Computed values

## Ba$_{2}$LaTaO$_{6}$ (R$\bar{3}$, rhombohedral), Sn at the La position (Sn$_{\mathrm{La}}$), 1 out of 4
mBEEF results
remark: doubtful: it includes the strain energy of another functional's geometry
ΔE$_{sub}$: 6.47 eV

## body-centered cubic Au, substitutional As (As$_{\mathrm{Au}}$), 1 out of 32
hybrid DFT (HSE06) results
ΔE$_{sub}$: 0.77 eV

## Y2PtSi3 (P6/mmm), Zr substituting for Y (next to 12 Si), 1 in 8
BEEF-vdW results
remark: doubtful
ΔE$_{sub}$: 0.80 eV

## rock salt NbC, In at the Nb position (In$_{\mathrm{Nb}}$), 1 out of 16
r2SCAN+SOC results
ΔE$_{sub}$: 5.20 eV

## ScPd2Cu (P4/mmm), Ag substituting for Cu, 1 in 8
DFT (r2SCAN) results
ΔE$_{sub}$: 0.16 eV

## Cu$_{3}$Sn (P6$_{3}$/mmc, hexagonal), Pd at the Cu position (Pd$_{\mathrm{Cu}}$), 1 out of 18
DFT (r2SCAN) results
remark: doubtful
ΔE$_{sub}$: -0.75 eV

## CaMgTi$_{2}$O$_{6}$ (R3, rhombohedral), Ga at the Mg position (Ga$_{\mathrm{Mg}}$), 1 out of 4
DFT-PBEsol results
ΔE$_{sub}$: 3.44 eV

## Ge$_{3}$Si$_{5}$ (P$\bar{4}$m2, tetragonal), P at the Si position (P$_{\mathrm{Si}}$) (next to 2 Ge and 2 Si), 1 out of 20
PET-OMat-S (machine-learned potential) results
ΔE$_{sub}$: 0.14 eV

## Y2IrIn (P4/mmm), Zn substituting for In, 1 in 8
DFT-PBEsol results
ΔE$_{sub}$: 0.56 eV

## Pt$_{5}$InGe (P4/mmm, tetragonal), Ir at the Pt position (Ir$_{\mathrm{Pt}}$) (12-fold site), 1 out of 20
SOGGA results
remark: doubtful: it includes the strain energy of another functional's geometry
ΔE$_{sub}$: 1.19 eV

## stannite Cu$_{2}$CdSiTe$_{4}$, Bi at the Te position (Bi$_{\mathrm{Te}}$), 1 out of 16
PET-OMat-S (machine-learned potential) results
ΔE$_{sub}$: 1.17 eV

## chalcopyrite CdGeAs$_{2}$, Ca at the Cd position (Ca$_{\mathrm{Cd}}$), 1 out of 10
SevenNet-0 (machine-learned potential) results
ΔE$_{sub}$: -1.30 eV

## Sr$_{2}$AlNbO$_{6}$ (Fm$\bar{3}$m, cubic), Ir at the Nb position (Ir$_{\mathrm{Nb}}$), 1 out of 4
MS-PBEl results
remark: doubtful: it includes the strain energy of another functional's geometry
ΔE$_{sub}$: 8.62 eV

## GaAlS3 (R32), Sb substituting for S (site 1 of 2), 1 in 24
DFT (LDA) results
remark: doubtful: it includes the strain energy of another functional's geometry
ΔE$_{sub}$: 3.38 eV

## Co$_{23}$B$_{6}$ (Fm$\bar{3}$m, cubic), Sb at the Co position (Sb$_{\mathrm{Co}}$) (next to 3 B), 1 out of 23
DFT (r2SCAN) results
ΔE$_{sub}$: 2.63 eV

## Zn$_{4}$S$_{2}$SeTe (P3m1, trigonal), Br at the Te position (Br$_{\mathrm{Te}}$) (site 1 of 2), 1 out of 8
DFT-PBEsol results
ΔE$_{sub}$: 0.26 eV

## HfCoSi (Pnma, orthorhombic), Mo at the Co position (Mo$_{\mathrm{Co}}$), 1 out of 8
optB88-vdW results
remark: doubtful: it includes the strain energy of another functional's geometry
ΔE$_{sub}$: 1.49 eV

## Mg$_{3}$Cd$_{2}$Zn$_{3}$S$_{8}$ (Pm, monoclinic), Ga at the Mg position (Ga$_{\mathrm{Mg}}$) (site 3 of 3), 1 out of 6
DFT (r2SCAN) results
ΔE$_{sub}$: 3.10 eV

## Ti$_{7}$Bi (I4/mmm, tetragonal), Nb at the Ti position (Nb$_{\mathrm{Ti}}$) (next to 4 Bi and 8 Ti), 1 out of 28
DFT (r2SCAN) results
ΔE$_{sub}$: 0.51 eV

## Ga$_{8}$Se$_{5}$S$_{3}$ (P3m1, trigonal), Zn at the Ga position (Zn$_{\mathrm{Ga}}$) (site 2 of 8), 1 out of 24
DFT (LDA) results
remark: doubtful: it includes the strain energy of another functional's geometry
ΔE$_{sub}$: 0.54 eV

## Hf$_{3}$Cu$_{2}$Zn$_{3}$ (P$\bar{6}$2m, hexagonal), Cd at the Cu position (Cd$_{\mathrm{Cu}}$), 1 out of 6
MACE-MPA-0 (machine-learned potential) results
remark: doubtful: it relaxed to a cell whose proportions differ from the given one's by over 8%
ΔE$_{sub}$: 1.15 eV

## WAs$_{2}$ (C2/m, monoclinic), Ir at the W position (Ir$_{\mathrm{W}}$), 1 out of 12
r2SCAN+SOC results
remark: doubtful: it includes the strain energy of another functional's geometry
ΔE$_{sub}$: 0.28 eV

## ilmenite-type ZnSiO$_{3}$, Rh at the Si position (Rh$_{\mathrm{Si}}$), 1 out of 8
DFT-PBEsol results
ΔE$_{sub}$: 6.78 eV

## Zn3Se2Te (C222), In substituting for Zn (next to 3 Se and 1 Te), 1 in 12
PET-OMat-S (machine-learned potential) results
ΔE$_{sub}$: 1.02 eV

## InAl3As3Sb (Pm), Zn substituting for Al (next to 4 As), 1 in 12
hybrid DFT (HSE06) results
remark: doubtful: it includes the strain energy of another functional's geometry
ΔE$_{sub}$: 1.25 eV

## TiRh$_{3}$ (P6$_{3}$/mmc, hexagonal), Fe at the Rh position (Fe$_{\mathrm{Rh}}$), 1 out of 18
DFT-PBEsol results
ΔE$_{sub}$: 0.66 eV

## inverse Heusler Fe$_{2}$CoSi (F$\bar{4}$3m, cubic), Rh at the Co position (Rh$_{\mathrm{Co}}$), 1 out of 8
DFT (LDA) results
remark: doubtful: it includes the strain energy of another functional's geometry
ΔE$_{sub}$: 0.18 eV

## AuCu$_{4}$Zn$_{4}$ (I4/mmm, tetragonal), In at the Zn position (In$_{\mathrm{Zn}}$), 1 out of 12
DFT-PBEsol results
remark: doubtful
ΔE$_{sub}$: 0.56 eV

## Ba$_{6}$Pt$_{2}$PdAu (R3, rhombohedral), Cu at the Pt position (Cu$_{\mathrm{Pt}}$) (site 1 of 2), 1 out of 6
DFT-PBEsol results
ΔE$_{sub}$: 1.71 eV

## naquite (FeSi), Ni at the Si position (Ni$_{\mathrm{Si}}$), 1 out of 16
DFT (r2SCAN) results
remark: doubtful: the cells may be in different spin or electronic states, so their differences needn't come from the stated change
ΔE$_{sub}$: 0.94 eV

## GaS (R$\bar{3}$m, rhombohedral), Ge at the Ga position (Ge$_{\mathrm{Ga}}$), 1 out of 14
SevenNet-l3i5 (machine-learned potential) results
remark: doubtful: it includes the strain energy of another functional's geometry
ΔE$_{sub}$: 0.75 eV

## C11b Ti$_{2}$Pd, Au at the Pd position (Au$_{\mathrm{Pd}}$), 1 out of 9
r2SCAN+SOC results
remark: doubtful: it includes the strain energy of another functional's geometry
ΔE$_{sub}$: 0.28 eV